Computed values

| Compound | Space group | Case | Theory | Remark | Result |
|---|---|---|---|---|---|
| Hf2CAs | P63/mmc | +2% biaxial strain in the (0001) plane | HISS | - | density of states N(E) averaged over approximately EF ± 0.2 eV 0.328 states/eV per atom; elastic strain energy 12.37 meV per atom; half-trace of the in-plane stress tensor (compression negative) 6.382 GPa |
| HfZrTaTe6 | R3 | - | TASK | - | density of states N(E) averaged over approximately EF ± 0.2 eV 0.424 states/eV per atom |
| CsCl-type AlIr | - | +3% uniaxial strain along [110] | r²SCAN | doubtful | density of states N(E) averaged over approximately EF ± 0.2 eV 0.339 states/eV per atom |
| Ta₇Ge | Pm3̄ | - | GGA-PBEsol | - | density of states N(E) averaged over approximately EF ± 0.2 eV 0.768 states/eV per atom; shear modulus (VRH average) 88.55 GPa; modulus of elasticity (Hill average) 232.0 GPa; elastic tensor component C11 332.9 GPa; elastic tensor component C12 138.4 GPa; elastic tensor component C44 83.19 GPa |
| BiIn₂Cu | R3m | +2.4% biaxial strain in the (0001) plane | GGA-PBEsol | - | density of states N(E) averaged over approximately EF ± 0.2 eV 0.417 states/eV per atom; average electron speed at the Fermi level 9.284 10⁵ m/s; half-trace of the in-plane stress tensor (compression negative) 1.333 GPa |
| Nb5Te4 | I4/m | - | BEEF-vdW | - | density of states N(E) averaged over approximately EF ± 0.2 eV 0.626 states/eV per atom |
| Sn₂Ga₄FeSc₂ | I4/mmm | - | r²SCAN | doubtful | density of states N(E) averaged over approximately EF ± 0.2 eV 0.239 states/eV per atom |
| Ge₃Te₄ | R3̄m | at 1 GPa | r²SCAN+rVV10 | doubtful | density of states N(E) averaged over approximately EF ± 0.2 eV 0.487 states/eV per atom |